transition-state theory on r²SCAN+rVV10 gives the reaction Hf(NMe2)4 → C8H23HfN4* + H* (by C-H scission; Hf(NMe2)4 = tetrakis(dimethylamido)hafnium) at a full inhibitor layer of phenol (bound by phenol → C6H5O* + ½ H2; 2.7 per nm²) on clean W(110) (1.48 nm² surface unit cell, gas-phase pressure of 10 Pa) (remark: not checked against measurements; with estimated vibrations) a kB T² d ln k/dT for the reaction from the adsorbed state at 250 °C of 0.75 eV, a log10 of the prefactor of the reaction from the adsorbed state in s⁻¹ at 250 °C of 8.5, a log10 of the forward rate constant from the adsorbed state (s⁻¹) at 250 °C of 1.3 and a log10 of the reactive uptake coefficient at 250 °C of -9.0.
transition-state theory on optB88-vdW//r²SCAN+rVV10 predicts that tricarbonyl(trimethylenemethane)ruthenium adsorbed on a full inhibitor layer of 1-octanethiol (bound by OctSH → C8H17S* + ½ H2; 5.7 per nm²) on clean Ru(0001) (1.57 nm² surface unit cell, gas-phase pressure of 10 Pa) (remark: not checked against measurements; with estimated vibrations) has a log10 of the fractional coverage of physisorbed or chemisorbed intact molecules in equilibrium with the gas at 250 °C, not counting reactions of -10.4.
rev-vdW-DF2//r²SCAN+rVV10 gives the reaction [C2H5O]* + Mo(cht)(CO)3 → [C2H5O]Mo(cht)(CO)2* + CO (Mo(cht)(CO)3 = tricarbonyl(cycloheptatriene)molybdenum) at a full inhibitor layer of ethanol (bound by EtOH → C2H5O* + ½ H2; 6.7 per nm²) on bare TiN(100) (1.78 nm² cell) (remark: not checked against measurements; from a constrained structure, not a true saddle; its electronic state is in doubt) an activation barrier from the adsorbed state of 5.04 eV.
transition-state theory on ωB97M-V//r²SCAN+rVV10 predicts that the reaction O-H* + HfCpCl3 → O-Hf(C5H5)Cl2* + HCl (HfCpCl3 = trichloro(cyclopentadienyl)hafnium) at a full inhibitor layer of acetylacetone (enol) (bound by Hacac + OH* → C5H7O2* + H2O; 3.3 per nm²), less one molecule per cell, on amorphous HfO2 with 6.7 OH per nm² (1.19 nm² cell, gas at 10 Pa) (remark: not checked against measurements; from a constrained structure, not a true saddle; one patch of a glass that a learned potential made; the inhibitors move aside, over an unknown barrier; the true top may be higher; with estimated vibrations) has a kB T² d ln k/dT for the reaction from the adsorbed state at 250 °C of 0.65 eV, a log10 of the forward rate constant from the adsorbed state (s⁻¹) at 250 °C of 4.8 and a log10 of the reactive uptake coefficient at 250 °C of -8.5.
transition-state theory on HSE06-D3(BJ)//r²SCAN+rVV10 predicts that the reaction Mo(PhEt)2 → Mo(PhEt)* + PhEt (Mo(PhEt)2 = bis(ethylbenzene)molybdenum) on β-Si3N4(0001) with 6.0 OH and 6.0 NH per nm² (1.50 nm² cell, gas at 10 Pa) (remark: r2SCAN+rVV10 missed its lab check on sticking probabilities; a higher saddle may lie on the way; a lower path may exist; an upper limit; the final products' energy is unknown; the product isn't quite the equation's; the slab has a lower form; with estimated vibrations) has a log10 of the net rate per site in s⁻¹ at 150 °C, ignoring competing reactions of -18.3, a log10 of the net rate per site in s⁻¹ at 250 °C, ignoring competing reactions of -15.1, a log10 of the net rate per site in s⁻¹ at 350 °C, ignoring competing reactions of -12.9 and a log10 of the net rate per site in s⁻¹ at 450 °C, ignoring competing reactions of -11.3.
r²SCAN+rVV10 predicts that the reaction O-H* + Ru(tmm)(CO)3 → O-Ru(CO)3(tmm·H)* (Ru(tmm)(CO)3 = tricarbonyl(trimethylenemethane)ruthenium) at a full inhibitor layer of butylphosphonic acid (bound by BuPO3H2 → PC4H10O3* + H*; 2.8 per nm²), less one molecule per cell, on wurtzite-structure (B4) CoO(0001) with 5.7 bridging OH per nm², standing in for the native oxide of cobalt (1.40 nm² supercell) (remark: not checked against measurements; the reference layer relaxed to a lower form) has a transition-state energy relative to the separated reactants of 0.63 eV, an activation barrier from the adsorbed state of 1.61 eV, an increase in TS energy caused by the inhibitor, relative to the uninhibited surface, each at its best site of 0.43 eV and an energy of the adsorbed products relative to the separated reactants of -0.59 eV.
HSE06-D3(BJ)//r²SCAN+rVV10 gives the reaction Ge-H* + MoCl5 → Ge-Cl* + MoHCl4 on Ge(100)-(2×1):H with one H per dimer atom (1.28 nm² supercell) (remark: not checked against measurements) a reaction energy from the separated reactants to the separated products of -0.23 eV.
optB88-vdW//r²SCAN+rVV10 predicts that the reaction [C5H14NSi]* + Hf(NMe2)4 → NMe2* + [C5H14NSi]Hf(NMe2)3* (Hf(NMe2)4 = tetrakis(dimethylamido)hafnium) at a full inhibitor layer of (dimethylamino)trimethylsilane (bound by SiMe3(NMe2) → SiC5H14N* + ½ H2; 1.9 per nm²) on clean Ir(111) (1.59 nm² supercell) (remark: not checked against measurements) has a transition-state energy relative to the separated reactants of 1.10 eV, an activation barrier from the adsorbed state of 2.13 eV and an energy of the adsorbed products relative to the separated reactants of 0.53 eV.
transition-state theory on optB88-vdW//r²SCAN+rVV10 predicts that SiH3(NSi2H6) adsorbed on a full inhibitor layer of butanethiol (bound by BuSH → C4H9S* + ½ H2; 6.1 per nm²), less one molecule per cell, on clean Cu(111) (1.48 nm² surface unit cell, gas-phase pressure of 10 Pa) (remark: not checked against measurements; with estimated vibrations) has a log10 of the fractional coverage of physisorbed or chemisorbed intact molecules in equilibrium with the gas at 250 °C, not counting reactions of -6.6.
transition-state theory on r²SCAN+rVV10 gives the reaction C5H7O2* + H* → Hacac at a full inhibitor layer of acetylacetone (enol) (bound by Hacac + OH* → C5H7O2* + H2O; 2.5 per nm²) on disordered RuO2/Ru(0001) with 3.8 OH nm⁻², a stand-in for ruthenium's native oxide (1.57 nm² supercell) (remark: this method missed its lab check on layers' densities and losses; a higher saddle may lie on the way; a structure isn't fully relaxed; its electronic state is in doubt; one patch of a glass that a learned potential made; other bonds change too) an Arrhenius activation energy of the forward reaction at 250 °C of 2.17 eV, a logarithmic forward prefactor log10(νf/s⁻¹) at 250 °C of 14.2, a log10 k_fwd (k_fwd in s⁻¹) at 250 °C of -6.7 and a decadic logarithm of the reverse reaction rate constant, k in s⁻¹, at 250 °C of 8.4.
transition-state theory on rev-vdW-DF2//r²SCAN+rVV10 gives the reaction Ru(EtCp)2 → Ru(EtCp)* + EtCp* (Ru(EtCp)2 = bis(ethylcyclopentadienyl)ruthenium) at a full inhibitor layer of butylphosphonic acid (bound by BuPO3H2 → PC4H10O3* + ½ H2; 5.4 per nm²) on clean Co(0001) (1.47 nm² surface unit cell, gas-phase pressure of 10 Pa) (remark: not checked against measurements; a surface atom is drawn up, over an unknown barrier; from a constrained structure, not a true saddle; the final products' energy is unknown; the top may be a constrained point on the way into the layer; with estimated vibrations) a log10 of the net rate per site in s⁻¹ at 150 °C, ignoring competing reactions of -55.7, a log10 of the net rate per site in s⁻¹ at 250 °C, ignoring competing reactions of -45.3 and a log10 of the net rate per site in s⁻¹ at 350 °C, ignoring competing reactions of -38.2.
transition-state theory on rev-vdW-DF2//r²SCAN+rVV10 predicts that the reaction Hf(MeCp)2Me2 → HfC13H17* + CH3* (Hf(MeCp)2Me2 = dimethylbis(methylcyclopentadienyl)hafnium) on amorphous MoO3 slab with a surface OH density of 4.1 per nm², modeling the native oxide on molybdenum (1.46 nm² surface unit cell, gas-phase pressure of 10 Pa) (remark: this method missed its lab check on sticking probabilities; a higher saddle may lie on the way; a spin crossing wasn't calculated; its electronic state is in doubt; one patch of a glass that a learned potential made; the path was followed in a higher electronic state; the product isn't quite the equation's; with estimated vibrations) has a log10 of the net rate per site in s⁻¹ at 150 °C, ignoring competing reactions of -2.9, a log10 of the net rate per site in s⁻¹ at 250 °C, ignoring competing reactions of -2.7, a log10 of the net rate per site in s⁻¹ at 350 °C, ignoring competing reactions of -2.5 and a log10 of the net rate per site in s⁻¹ at 450 °C, ignoring competing reactions of -2.7.